Calculated properties

According to r2SCAN, a neutral copper monovacancy (VCu) in Co4NiCu [P-6] (cell size N_atoms = 36) (remark: doubtful) has a cell spin magnetic moment of 49.09 μB.

According to PBEsol, B substituting for C in Cs2MgFeC6N6 [Fm-3m] (1 in 12) has a cell spin magnetic moment of 1 μB and a highest spin magnetic moment among all atomic sites of 0.578 μB.

At the r2SCAN level, a magnesium-for-tungsten substitution (MgW) in tetragonal tungstic oxide [P4/ncc] (1 out of 8) (remark: doubtful: the moment doesn't fit the electron count, so bands are partly filled on this k-mesh) shows a cell spin magnetic moment of 3.556 μB and a highest spin magnetic moment among all atomic sites of 1.124 μB.

At the PBEsol level, a tin-for-phosphorus substitution (SnP) (site 2 of 2) in BaCoP2O7 [P-1] (1 out of 8) shows a cell spin magnetic moment of 13 μB and a highest spin magnetic moment among all atomic sites of 2.595 μB.

At the r2SCAN+rVV10 level, a cadmium-for-thallium substitution (CdTl) (next to 2 At and 4 Br) in Tl4Br3At [Cmmm] (1 out of 16) shows a cell spin magnetic moment of 1 μB and a highest spin magnetic moment among all atomic sites of 0.435 μB.

At the PBEsol level, a neutral C vacancy in CdNiC2O6 [R-3] (40-atom cell) shows a cell spin magnetic moment of 7.917 μB and a highest spin magnetic moment among all atomic sites of 1.612 μB.

According to optB88-vdW+U+SOC, a gadolinium-for-indium substitution (GdIn) in delafossite copper indium oxide (1 out of 7) has a cell spin magnetic moment of 6.954 μB, a highest spin magnetic moment among all atomic sites of 6.790 μB and a magnitude of the largest atomic orbital magnetic moment of 0.010 μB.

At the HSE06 level, a neutral Y vacancy (site 2 of 2) in Y2ScInN4 [Pmm2] (32-atom cell) (remark: doubtful) shows a cell spin magnetic moment of 0.250 μB and a highest spin magnetic moment among all atomic sites of 0.410 μB.

According to SOGGA11, a neutral oxygen monovacancy (VO) (4-fold site) in BaNiSe2O8 [R-3] (cell size N_atoms = 36) has a cell spin magnetic moment of 6 μB and a highest spin magnetic moment among all atomic sites of 1.630 μB.

According to PBEsol, a calcium-for-tin substitution (CaSn) in pyrite-type stannic oxide [Pa-3] (1 out of 16) has a cell spin magnetic moment of 2 μB and a highest spin magnetic moment among all atomic sites of 0.156 μB.

According to PBEsol+SOC, a copper-for-lead substitution (CuPb) in lead zirconium oxide [Imma] (1 out of 8) (remark: doubtful: the moment doesn't fit the electron count, so bands are partly filled on this k-mesh) has a cell spin magnetic moment of 0.751 μB, a highest spin magnetic moment among all atomic sites of 0.390 μB and a magnitude of the largest atomic orbital magnetic moment of 0.024 μB.

According to LDA, a bromine-for-tellurium substitution (BrTe) (site 2 of 4) in TiMo2Se2Te4 [P3m1] (1 out of 16) (remark: doubtful) has a cell spin magnetic moment of 0.002 μB and a highest spin magnetic moment among all atomic sites of 0.000 μB.

At the r2SCAN+D3(BJ) level, a bismuth-for-tin substitution (BiSn) in Ba2CaSnSe4 [P2/m] (1 out of 4) shows a cell spin magnetic moment of 1 μB and a highest spin magnetic moment among all atomic sites of 0.352 μB.

At the TASK level, a barium-for-lanthanum substitution (BaLa) in fergusonite lanthanum orthoniobate [C2/c] (1 out of 4) shows a cell spin magnetic moment of 1.001 μB and a highest spin magnetic moment among all atomic sites of 0.093 μB.

According to r2SCAN+rVV10, a sodium-for-strontium substitution (NaSr) in distrontium stannate [P4_2/ncm] (1 out of 8) has a cell spin magnetic moment of 1 μB and a highest spin magnetic moment among all atomic sites of 0.220 μB.

According to v2-sregTM, a platinum-for-germanium substitution (PtGe) in D03 Fe3Ge (1 out of 8) (remark: doubtful) has a cell spin magnetic moment of 53.35 μB.